First-principles data

DFT-r2SCAN gives rhombohedral Ni3Se2 (space group R32) an e-ph resistivity at 300 K (I ∥ ab) of 16.08 micro-ohm cm, a c-axis resistivity due to electron-phonon scattering at 300 K of 18.16 micro-ohm cm, a λ of 0.157 and an electron mean free path λ (300 K) of 11.67 nm.
DFT-PBEsol predicts that BaYZn₂Ge₂ (space group No. 164) (lattice fixed to that of BaCaZn₂Ge₂) has an e-ph resistivity at 300 K (I ∥ ab) of 62.77 micro-ohm cm, a c-axis resistivity due to electron-phonon scattering at 300 K of 322.2 micro-ohm cm, a λ of 0.714 and an electron mean free path λ (300 K) of 2.460 nm.
DFT-r2SCAN gives Sr₂PtPd₃ (space group No. 166) an e-ph resistivity at 300 K (I ∥ ab) of 30.40 micro-ohm cm, a c-axis resistivity due to electron-phonon scattering at 300 K of 18.42 micro-ohm cm, a λ of 0.211 and an electron mean free path λ (300 K) of 9.636 nm.
DFT-PBEsol gives TiTaInC (space group No. 187) (lattice fixed to that of TiVInC) an e-ph resistivity at 300 K (I ∥ ab) of 17.34 micro-ohm cm, a c-axis resistivity due to electron-phonon scattering at 300 K of 34.81 micro-ohm cm, a λ of 0.219 and an electron mean free path λ (300 K) of 12.62 nm.
DFT-PBEsol gives Ru₃Ni₃Ge₂Si (space group No. 189) (remark: doubtful) an e-ph resistivity at 300 K (I ∥ ab) of 84.55 micro-ohm cm, a c-axis resistivity due to electron-phonon scattering at 300 K of 72.28 micro-ohm cm, a λ of 0.235 and an electron mean free path λ (300 K) of 3.776 nm.
DFT-PBEsol gives Mo3B2 (space group P4/mbm) an e-ph resistivity at 300 K (I ∥ ab) of 17.73 micro-ohm cm, a c-axis resistivity due to electron-phonon scattering at 300 K of 28.89 micro-ohm cm, a λ of 0.613 and an electron mean free path λ (300 K) of 4.799 nm.
DFT-r2SCAN gives Rh₃Sn (space group No. 139) an e-ph resistivity at 300 K (I ∥ ab) of 49.55 micro-ohm cm, a c-axis resistivity due to electron-phonon scattering at 300 K of 67.02 micro-ohm cm, a λ of 0.821 and an electron mean free path λ (300 K) of 2.526 nm.
DFT-PBEsol gives WPt3 (space group P4/mmm) an e-ph resistivity at 300 K (I ∥ ab) of 6.689 micro-ohm cm, a c-axis resistivity due to electron-phonon scattering at 300 K of 17.66 micro-ohm cm, a λ of 0.365 and an electron mean free path λ (300 K) of 9.284 nm.
DFT-r2SCAN gives TiNi₆In (space group No. 123) (lattice fixed to that of VNi₆In) an e-ph resistivity at 300 K (I ∥ ab) of 15.23 micro-ohm cm, a c-axis resistivity due to electron-phonon scattering at 300 K of 19.94 micro-ohm cm, a λ of 0.118 and an electron mean free path λ (300 K) of 13.32 nm.
DFT-r2SCAN predicts that Ti6ZnAs2 (space group P-62m) has an e-ph resistivity at 300 K (I ∥ ab) of 125.5 micro-ohm cm, a c-axis resistivity due to electron-phonon scattering at 300 K of 28.74 micro-ohm cm, a λ of 0.379 and an electron mean free path λ (300 K) of 3.459 nm.
DFT-r2SCAN predicts that LaAuCuGa (space group No. 160) has an e-ph resistivity at 300 K (I ∥ ab) of 45.04 micro-ohm cm, a c-axis resistivity due to electron-phonon scattering at 300 K of 181.5 micro-ohm cm, a λ of 1.112 and an electron mean free path λ (300 K) of 3.144 nm.
DFT-r2SCAN gives BaZn₃Si (space group No. 107) an e-ph resistivity at 300 K (I ∥ ab) of 26.03 micro-ohm cm, a c-axis resistivity due to electron-phonon scattering at 300 K of 31.12 micro-ohm cm, a λ of 0.576 and an electron mean free path λ (300 K) of 5.873 nm.
DFT-r2SCAN gives ZrCuSn (space group No. 187) (lattice fixed to that of ZrCuGa) an e-ph resistivity at 300 K (I ∥ ab) of 129.0 micro-ohm cm, a c-axis resistivity due to electron-phonon scattering at 300 K of 137.9 micro-ohm cm, a λ of 0.906 and an electron mean free path λ (300 K) of 3.140 nm.
DFT-PBEsol predicts that TiRh2 (space group P63/mmc) has an e-ph resistivity at 300 K (I ∥ ab) of 41.30 micro-ohm cm, a c-axis resistivity due to electron-phonon scattering at 300 K of 15.72 micro-ohm cm, a λ of 0.358 and an electron mean free path λ (300 K) of 5.717 nm.
DFT-r2SCAN gives TaW4Ru (space group P-3m1) an e-ph resistivity at 300 K (I ∥ ab) of 46.22 micro-ohm cm, a c-axis resistivity due to electron-phonon scattering at 300 K of 31.76 micro-ohm cm, a λ of 0.993 and an electron mean free path λ (300 K) of 4.478 nm.
DFT-PBEsol predicts that Pt₂Zn₂Si (space group No. 164) (lattice fixed to that of Pt₂Zn₂Ge) has an e-ph resistivity at 300 K (I ∥ ab) of 11.72 micro-ohm cm, a c-axis resistivity due to electron-phonon scattering at 300 K of 21.93 micro-ohm cm, a λ of 0.458 and an electron mean free path λ (300 K) of 8.238 nm.
DFT-PBEsol gives TiNbSnC (space group P-3m1) (on the lattice of TiNbGaC) an e-ph resistivity at 300 K (I ∥ ab) of 10.63 micro-ohm cm, a c-axis resistivity due to electron-phonon scattering at 300 K of 44.75 micro-ohm cm, a λ of 0.323 and an electron mean free path λ (300 K) of 9.378 nm.
DFT-PBEsol predicts that VTa₂ (space group No. 164) has an e-ph resistivity at 300 K (I ∥ ab) of 28.47 micro-ohm cm, a c-axis resistivity due to electron-phonon scattering at 300 K of 23.64 micro-ohm cm, a λ of 1.041 and an electron mean free path λ (300 K) of 2.250 nm.
DFT-r2SCAN gives MgLaZn₂Ga (space group No. 119) an e-ph resistivity at 300 K (I ∥ ab) of 25.40 micro-ohm cm, a c-axis resistivity due to electron-phonon scattering at 300 K of 28.42 micro-ohm cm, a λ of 0.429 and an electron mean free path λ (300 K) of 6.317 nm.
DFT-r2SCAN predicts that SrTiPt (space group No. 129) (lattice fixed to that of SrHfPt) has an e-ph resistivity at 300 K (I ∥ ab) of 26.73 micro-ohm cm, a c-axis resistivity due to electron-phonon scattering at 300 K of 229.3 micro-ohm cm, a λ of 0.343 and an electron mean free path λ (300 K) of 5.155 nm.
DFT-PBEsol gives Hf₄N₃ (space group No. 139) (lattice fixed to that of Nb₄N₃) an e-ph resistivity at 300 K (I ∥ ab) of 27.18 micro-ohm cm, a c-axis resistivity due to electron-phonon scattering at 300 K of 24.18 micro-ohm cm, a λ of 0.571 and an electron mean free path λ (300 K) of 5.624 nm.
DFT-r2SCAN gives BaZnGa₃ (space group No. 119) an e-ph resistivity at 300 K (I ∥ ab) of 22.98 micro-ohm cm, a c-axis resistivity due to electron-phonon scattering at 300 K of 31.29 micro-ohm cm, a λ of 0.533 and an electron mean free path λ (300 K) of 6.829 nm.
DFT-r2SCAN gives ordered W₀.₅Mo₀.₅Pt (space group No. 139) an e-ph resistivity at 300 K (I ∥ ab) of 32.74 micro-ohm cm, a c-axis resistivity due to electron-phonon scattering at 300 K of 24.16 micro-ohm cm, a λ of 0.642 and an electron mean free path λ (300 K) of 4.545 nm.
DFT-PBEsol gives ZrAlC₂ (space group No. 123) an e-ph resistivity at 300 K (I ∥ ab) of 39.09 micro-ohm cm, a c-axis resistivity due to electron-phonon scattering at 300 K of 14.49 micro-ohm cm, a λ of 0.893, an electron mean free path λ (300 K) of 4.273 nm and a minimum optical phonon frequency ω_min at the Γ point (imaginary modes negative) of 79.88 cm⁻¹.
DFT-r2SCAN predicts that Ti₂CO (space group No. 160) (remark: doubtful) has an e-ph resistivity at 300 K (I ∥ ab) of 31.86 micro-ohm cm, a c-axis resistivity due to electron-phonon scattering at 300 K of 71.26 micro-ohm cm, a λ of 0.161 and an electron mean free path λ (300 K) of 10.52 nm.
DFT-r2SCAN gives Ta4WMo (space group P4/mmm) an e-ph resistivity at 300 K (I ∥ ab) of 10.82 micro-ohm cm, a c-axis resistivity due to electron-phonon scattering at 300 K of 21.87 micro-ohm cm, a λ of 0.736 and an electron mean free path λ (300 K) of 6.467 nm.
DFT-r2SCAN predicts that TiWCu₂Ge₄ (space group No. 99) (remark: doubtful) has an e-ph resistivity at 300 K (I ∥ ab) of 117.9 micro-ohm cm, a c-axis resistivity due to electron-phonon scattering at 300 K of 162.8 micro-ohm cm, a λ of 0.539 and an electron mean free path λ (300 K) of 4.320 nm.
DFT-r2SCAN predicts that Hf₂IrAl₃ (space group No. 166) has an e-ph resistivity at 300 K (I ∥ ab) of 27.98 micro-ohm cm, a c-axis resistivity due to electron-phonon scattering at 300 K of 19.25 micro-ohm cm, a λ of 0.371 and an electron mean free path λ (300 K) of 6.888 nm.
DFT-r2SCAN gives Sc3Ru3Ge2Si (space group P-62m) an e-ph resistivity at 300 K (I ∥ ab) of 982.0 micro-ohm cm, a c-axis resistivity due to electron-phonon scattering at 300 K of 29.42 micro-ohm cm, a λ of 0.352 and an electron mean free path λ (300 K) of 3.755 nm.
DFT-r2SCAN gives YTiPO (space group P4/nmm) (on the lattice of YRuPO) an e-ph resistivity at 300 K (I ∥ ab) of 32.17 micro-ohm cm, a c-axis resistivity due to electron-phonon scattering at 300 K of 1198 micro-ohm cm, a λ of 0.604 and an electron mean free path λ (300 K) of 5.218 nm.
DFT-r2SCAN predicts that PdCuZnAl (space group No. 99) has an e-ph resistivity at 300 K (I ∥ ab) of 6.213 micro-ohm cm, a c-axis resistivity due to electron-phonon scattering at 300 K of 7.076 micro-ohm cm, a λ of 0.344 and an electron mean free path λ (300 K) of 14.66 nm.
DFT-r2SCAN gives Zr2CdC (space group P63/mmc) (on the lattice of Zr2InC) an e-ph resistivity at 300 K (I ∥ ab) of 20.96 micro-ohm cm, a c-axis resistivity due to electron-phonon scattering at 300 K of 118.9 micro-ohm cm, a λ of 0.357 and an electron mean free path λ (300 K) of 5.984 nm.